Crystal & Case & Functional & Remark & Result \\
\hline
amorphous phase of InGaZnO$_{4}$ (270 K/ps quench) & O atom (bonded to 1 In and 3 Zn at 1.94 to 2.13 Å), quenched structure 1, no defects & HSE06 on r2SCAN geometries & such values missed their lab check; a learned potential made the glass & electric quadrupole coupling constant C_Q of the O-17 nucleus -2.37 MHz \\
a-In–Ga–Zn–O with cation ratio In:Ga:Zn = 1:1:2 & O atom (bonded to 2 In and 2 Zn; 2.92 Å from the defect) at an O vacancy holding two H (charge +2; as one H on metal and a hydroxyl; the missing O was bonded to 1 In and 3 Zn; nearest metals Zn at 2.0 Å, Zn at 2.0 Å, In at 2.1 Å, Zn at 2.4 Å and Zn at 3.6 Å) & LAK on r2SCAN geometries & such values missed their lab check; a learned potential made the glass & electric quadrupole coupling constant C_Q of the O-17 nucleus -3.04 MHz \\
amorphous Ga2O3 & O atom (bonded to 3 Ga; 3.16 Å from the defect) at an O vacancy holding two H (charge +2; as one H on metal and a hydroxyl; the missing O was bonded to 3 Ga; nearest metals Ga at 1.8 Å, Ga at 1.9 Å, Ga at 2.2 Å, Ga at 2.8 Å and Ga at 2.9 Å) & HSE06 on r2SCAN geometries & such values missed their lab check; a learned potential made the glass & electric quadrupole coupling constant C_Q of the O-17 nucleus 5.10 MHz \\
a-In–Ga–Zn–O with cation ratio In:Ga:Zn = 4:2:3 & O atom (bonded to 2 In and 1 Ga at 1.81 to 2.17 Å), quenched structure 3, no defects & LAK on r2SCAN geometries & such values missed their lab check; a learned potential made the glass & electric quadrupole coupling constant C_Q of the O-17 nucleus 4.52 MHz \\
amorphous In-Zn oxide (In:Zn = 1:1) & O atom (bonded to 1 In and 3 Zn at 1.90 to 2.17 Å), defect-free, quenched sample 2 & LAK on r2SCAN geometries & such values missed their lab check; a learned potential made the glass & electric quadrupole coupling constant C_Q of the O-17 nucleus 4.14 MHz \\
a-In–Ga–Zn–O with cation ratio In:Ga:Zn = 1:3:2 & O atom (bonded to 2 Ga and 1 Zn; to 3 Ga and 1 Zn without the defect; 2.90 Å from the defect) at interstitial H (charge -1; as a hydroxyl; nearest metals Zn at 2.2 Å, Ga at 2.5 Å, Ga at 2.7 Å, In at 2.8 Å and Ga at 3.0 Å) & HSE06 on r2SCAN geometries & such values missed their lab check; a learned potential made the glass; it may ionize in a larger cell; metals trap two of the electrons, and in HSE06 such forms are almost never as stable as charge +1; includes a lasting rearrangement of the glass; the sign means little, as η is near 1 & electric quadrupole coupling constant C_Q of the O-17 nucleus 4.20 MHz \\
a-In–Ga–Zn–O with cation ratio In:Ga:Zn = 4:1:1 & O atom (bonded to 3 In and 1 Zn at 2.05 to 2.24 Å), quenched structure 2, no defects & r²SCAN & such values missed their lab check; a learned potential made the glass & electric quadrupole coupling constant C_Q of the O-17 nucleus 1.79 MHz; asymmetry η$_{Q}$ of the quadrupole coupling tensor 0.33 \\
amorphous In-Ga-O with In:Ga = 1:2 & O atom (bonded to 2 In and 1 Ga; 3.46 Å from the defect) at an O vacancy (charge +2; the missing O was bonded to 4 In; nearest metals In at 2.0 Å, In at 2.2 Å, In at 2.5 Å, Ga at 3.2 Å and In at 3.5 Å) & HSE06 on r2SCAN geometries & such values missed their lab check; a learned potential made the glass; includes a lasting rearrangement of the glass; the sign means little, as η is near 1 & electric quadrupole coupling constant C_Q of the O-17 nucleus 6.44 MHz \\